Simulation summary

Q: What does LAK give for TaMo3W2Al2 (I4mm) (remark: doubtful: it includes the strain energy of another functional's geometry)?
A: The energy of mixing from Ta2WAl and Mo2WAl in the P4/mmm structure is 25.67 meV/atom.